{"formula": "the gas-phase ion-pair formation e⁻ + SnH2Me2 → SnHMe2⁺ + H⁻ + e⁻", "xc": "PBE0-D3(BJ)//ωB97X-D3(BJ)", "remark": "not checked against measurements", "thermochemical threshold energy at 0 K [eV]": 9.20}